Computed values

formula  symmetry  system  theory  remark  result
orthorhombic Nb5B2As  Fmmm  neutral interstitial N (N_i), supercell size: 32 atoms, reference: pure elements  BEEF-vdW  doubtful: it includes the strain energy of another functional's geometry  ΔE_f 0.02 eV
monoclinic SrCaCr2O8  C2/m  -  PBEsol  -  m_e* 2.38 m_e